formula  symmetry  system  method  formation enthalpy [eV atom⁻¹]  lab value
La3NbSb5  P63/mcm  -  r²SCAN+rVV10  -1.08  -
Be8NbMg7Si16P32  I-4  -  r2SCAN  -0.40  -
Ga15MoGe4Sb8Te4  P1  -  r²SCAN+rVV10  -0.12  -
TiIn16Sc15S48  P1  -  HSE06+D3  -1.40  -
theta-Al2O3  C2/m  -  PBEsol  -3.06  Al2O3 (corundum (α), R-3c): formation enthalpy -399.09 kcal/mol (298 K)
NiIrCl6  P-31c  -  r²SCAN+rVV10  -0.86  -
Al28Hf14C35O  R3  spin polarization neglected  r2SCAN  -0.53  -
Tl2Ca  P63/mmc  -  r²SCAN+rVV10  -0.38  -
Nb4Cu11TlTe16  I-42m  -  HSEsol  -0.34  -
Ga  Fm-3m  no spin  r2SCAN  0.14  -
Pt5BaSi12  C2/m  -  r2SCAN  -0.51  -
PdAsS  P213  -  r²SCAN+rVV10  -0.43  -
Ga2GeO5  Pnnm  -  r2SCAN  -1.97  -
Ba5Au2O8  I4/mmm  -  HSE06  -1.91  -
Cu3Ir  R-3m  -  r2SCAN  0.05  -
CdCa7Ge16O40  P1  -  HSE06  -2.07  -